First-principles data

We ran r²SCAN on Zr21S8 (I4/m) and found that its ratio of the second-greatest to the greatest of the three principal plasma energies is 0.39, its share of sunlight that a flat surface absorbs is 44 %, its transmittance of daylight through a film 10 nm thick is 26 %, its plasmonic quality −ε1/ε2 at 633 nm is 0.00, its reflectance at 633 nm is 53 % and its contrast of the reflectance between polarisations at 633 nm is 3 points.
When SrTi4O9 (Pmmn) is calculated with r²SCAN, the energy of formation is -3.34 eV/atom.